Simulation summary

chromium(III) nitride (P$\bar{6}$m2), shear strain of +3.38% between the [1$\bar{1}$00] and [11$\bar{2}$0] directions by GGA-PBE → average nearest-neighbor distance 2.005 Å, minimum first-shell distance around N 2.005 Å, longest N–X distance (X = first-shell neighbor) 2.036 Å